DFT results

amorphous Al2O3 with 7.2 OH/nm², full inhibitor layer of imidazole (bound by imidazole → imidazole*), 1.11 nm² supercell, coverage of 1.8 molecules/nm² by transition-state theory on HSE06-D3(BJ)//r²SCAN+rVV10 (remark: r2SCAN+rVV10 missed its lab check on layers' densities and losses; one more molecule would fit; one patch of a glass that a learned potential made; the slab has a lower form) => log10 of the rate constant of molecular desorption in s⁻¹ (150 °C) 5.6, log10 of the rate constant of molecular desorption in s⁻¹ (250 °C) 7.8, log10 of the rate constant of molecular desorption in s⁻¹ (350 °C) 9.3, log10 of the rate constant of molecular desorption in s⁻¹ (450 °C) 10.4
H-transfer step from adsorbed BHOH to the Mo(321) surface, BHOH* → BOH* + H* by harmonic transition-state theory on r²SCAN+rVV10//rev-vdW-DF2 (remark: the same calculation in rev-vdW-DF2 missed its lab check on barriers) => log10 of the forward rate constant in s⁻¹ (200 °C) 12.0, log10 of the forward rate constant in s⁻¹ (300 °C) 12.2, log10 of the forward rate constant in s⁻¹ (400 °C) 12.4, log10 of the backward rate constant in s⁻¹ (300 °C, per site at unit coverages) 8.6
interstitial C atom beneath the CoSi2(111) surface with Si termination, 2.0 carbon atoms per nm², in the most stable of the sites lying 2.58 to 5.16 Å under the surface by BEEF-vdW on rescaled rev-vdW-DF2 geometries (remark: the same calculation in rev-vdW-DF2 missed its lab check on pure metals; the thin clean slab is slightly more stable with its upper planes slid; a whole plane shifted sideways, so it may depend on the slab's size; metastable, as a structure with a displaced host atom lies lower) => absorption energy (C taken from gaseous CH4 minus 2 H2, negative if exothermic) 3.91 eV, energy relative to C on the surface 0.64 eV
gaseous AlH2(SH)⁻, doublet, anion of: dihydrido(sulfanyl)aluminium by ωB97X-D3(BJ) => zero-point energy 0.568 eV, lowest harmonic wavenumber 179 cm-1, highest harmonic wavenumber 2749 cm-1
amorphous oxide with a metal composition of In:Ga:Zn = 2:1:1, O atom (bonded to 2 In and 1 Ga; 2.82 Å from the defect) at interstitial H (charge +1; as a hydroxyl; nearest metals In at 2.4 Å, In at 2.5 Å, Ga at 2.6 Å, In at 2.8 Å and In at 3.0 Å) by HSE06 on r²SCAN geometries (remark: such values missed their lab check; a learned potential made the glass) => quadrupole coupling C_Q of ¹⁷O 5.01 MHz
pristine AlN(10-10) after adsorption of 9.7 HF/nm², 0.93 nm² slab cell by RPBE//r²SCAN+rVV10 (remark: a rebuilt layer, which a real surface needn't reach) => shift of the vacuum level from the unmodified surface (against the potential deep in the slab) 1.12 eV
SiMe3(OEt) adsorbed on diamond(100)-(2×1), with one H on each dimer atom, molecular adsorption, coverage 0.99 nm⁻² by r²SCAN+rVV10 (remark: not checked against measurements) => adsorption energy (negative if bound) -0.51 eV
2H-MoS2 (P63/mmc), N on S's site next to interstitial H, 2H polytype, at the measured lattice, charge 0, C3v symmetry, local vibrational mode: the 2nd highest of 5, a bend or wag of H across its bond to N, 2-fold degenerate by r²SCAN => isotope shift of the harmonic wavenumber (D in place of the defect's H) -202.6 cm-1, harmonic H/D wavenumber ratio (D in place of the defect's H) 1.297, isotope shift of the harmonic wavenumber (¹⁵N in place of ¹⁴N at the defect's N) -3.4 cm-1
one Mo atom on free-standing pristine monolayer 1H-WSe2, at 4% biaxial tension by rev-vdW-DF2 on r²SCAN+rVV10 geometries (remark: not checked against measurements; may not be converged; a trap on the path costs more to leave; assumes that the spin changes freely; this method shows no barrier at that structure) => barrier to pass through the sheet from where it lands -0.15 eV
gas-phase reaction CH3N(CH3)CH2CHCH2 → N(CH3)2 + CH2CHCH2 by a collision-limit estimate on r²SCAN-D4//PBE0-D3(BJ) with Lindemann falloff (remark: not checked against measurements) => log10 of an upper bound on the rate constant in s⁻¹ (300 °C, in 100 Pa of N2) -0.7
substitutional Cl on the O site in amorphous In-Zn-O (In:Zn = 2:1), charge +1, as a chloride ion, with Cl bonded to In at 2.62 Å, In at 2.65 Å, In at 2.72 Å, In at 2.90 Å by r²SCAN (remark: a learned potential made the glass) => highest harmonic wavenumber of the defect's atoms, with the host held 261 cm-1, Bader charge of that Cl -0.68 e
m-hafnium dioxide, missing Hf atom (v(Hf)), N↑ − N↓ equivalent to 1 μB at q = -1 and 0 μB at q = -2, higher-lying local minimum at q = -2 by r²SCAN (remark: one charge is never the lowest (negative U); this method missed its lab check) => transition level above valence band (-1/-2) 1.58 eV, transition level below conduction band (-1/-2) 3.01 eV